First-principles data

Task: estimate the optB88-vdW result for Ag substituting for W in Ba2WO5 in Pnma (1 in 4) (remark: doubtful: it includes the strain energy of another functional's geometry).
Answer: substitution energy E_sub 12.6 eV

Task: estimate the AM05 result for a Se_{Mg} center (6-fold site) in Mg2SiO4 in No. 36 (substituted fraction x = 1/20) (remark: doubtful: it includes the strain energy of another functional's geometry).
Answer: substitution energy E_sub 7.7 eV

Task: estimate the PBEsol result for a Cd_{Ga} center in ordered Mg2In2.5Ga0.5 in No. 123 (substituted fraction x = 1/4) (remark: doubtful).
Answer: substitution energy E_sub 0.0 eV

Task: estimate the PET-OMat-S (machine-learned potential) result for a Hg_{Tl} center in GaTlF6 in No. 148 (substituted fraction x = 1/4).
Answer: substitution energy E_sub 3.1 eV

Task: estimate the HSE06 result for a Ti_{Nb} center (next to 2 Au and 12 Nb) in Au2Nb3 in No. 139 (substituted fraction x = 1/15).
Answer: substitution energy E_sub 0.3 eV

Q: What does PBEsol give for a S_{O} center (3-fold site) in monoclinic fergusonite NbLuO4 (substituted fraction x = 1/16)?
A: The substitution energy E_sub is 4.3 eV.

Task: estimate the HSE06 result for a Zn_{Pt} center (site 3 of 3) in Pd3Pt3Y2 in No. 47 (substituted fraction x = 1/12).
Answer: substitution energy E_sub -0.2 eV

Task: estimate the HSE06 result for a Sb_{Si} center in akimotoite (MgSiO3) in No. 148 (substituted fraction x = 1/8) (remark: doubtful: it includes the strain energy of another functional's geometry).
Answer: substitution energy E_sub 7.2 eV